Computed values

ScGeSe3 (R-3); DFT-r2SCAN; effective mass of electrons 0.95 mₑ
manganese aluminum boride MAB phase (Cmmm), no spin; DFT-r2SCAN; bulk modulus B0 258 GPa